harmonic transition-state theory on rev-vdW-DF2 predicts that the surface reaction CH3CH(CH3)OH_ads → CH3CH(CH3)O_ads + H_ads on Ru(0001) with 2.9 × 10¹⁴ cm⁻² of preadsorbed CH2CHCH2 (supercell area of 1.02 nm²) (remark: this method missed its lab check on clean surfaces' barriers; any barrier to entering the layer is left out; may be too fast, as any rise to the separated fragments isn't counted) has a log10 of the reaction probability per collision from the gas (300 °C, if the layer doesn't block it) of -0.7. harmonic transition-state theory on RPBE//rev-vdW-DF2 gives CH3OH* decomposition into CH3* and OH* on the Mo(321) surface carrying 1.8 acac groups per nm² (1.67 nm² cell, acac: acetylacetonate) (remark: the layer has a lower arrangement that the search missed; the program warned about an electronic state; any barrier to entering the layer is left out) a log10 of the reaction probability per collision from the gas (300 °C, if the layer doesn't block it) of -6.1.